Calculated properties

•N≡Ga3 center near the interface of HfO2 on GaN(0001), 1.2 Å into the GaN from interface 2, the N face, (000-1), of GaN against HfO2, total charge 0, reaction: N• + H2 → N-H + H by r2SCAN+rVV10 (remark: one path at one site in one model; the released atom ends up bonded, not free; not checked against measurements) -> E_IS relative to neutral DB + H2(g) 0.78 eV, apparent reaction barrier measured from the isolated neutral dangling bond and gaseous H2 1.02 eV